crystal	symmetry	system	functional	minimum optical phonon frequency ω_min at the Γ point (imaginary modes negative) [1/cm]
tetragonal CaHfO2S	P4/mmm	pressurized to 9 GPa	PBE	-230.6
BaNaAl8	Cmmm	-	PET-OMAD-S (machine-learned potential)	71.75